| compound | space group | system | method | result |
|---|---|---|---|---|
| NaH3PNO3 | P63 | Ag dopant on a Na site, substituted fraction x = 1/6 | evGW@r²SCAN | calculated width of the largest electronic gap close to E_F 7.747 eV; calculated ε(lowest unoccupied) − ε(highest occupied) 7.747 eV |
| ThZn4 | I4/mmm | (100) slab, film 6.3 angstroms in thickness | hybrid DFT (HSE06) | mean density of states in a window of roughly ±0.2 eV centred on E_F 0.743 states/eV per atom |